First-principles data

ScCuBeP2 (P3m1) / DFT (r2SCAN) / spin polarisation of the current, negative for the minority spin: 0.0 %
Cu2UO2Cl4 (I4/m) / r2SCAN+D4 with independent particles and HSE06's gap / spread of the onset of absorption between polarisations: 0.29 eV